Simulation summary

| crystal | space group | system | functional | remark | result |
|---|---|---|---|---|---|
| wurtzite AlN | P63mc | B on Al's site next to B on Al's site, charge +1, spin 1/2, about C1 symmetry, nucleus: Al with 4 N at 1.85 to 1.96 Å, 1.96 Å from the atom with the most spin | HSE06 | - | ²⁷Al CQ 6.88 MHz; η 0.48; net spin within the atom's Voronoi cell 0.002 electrons; PAW-sphere s spin population of the atom -0.003 electrons; net p-electron spin within the atom's projector augmented-wave sphere -0.005 electrons; d-orbital spin population in the atom's PAW sphere 0.003 electrons |
| corundum (aluminium oxide) | - | complex of a Hf-for-Al substitution and an O vacancy, charge -1, spin 1, about C1 symmetry, nucleus: Al with 5 O at 1.83 to 2.07 Å, 2.65 Å from the atom with the most spin, mean of 2 alike | PBEsol on HSE06 geometries | the ground state is unsure | ²⁷Al CQ -8.39 MHz; net spin within the atom's Voronoi cell 0.191 electrons |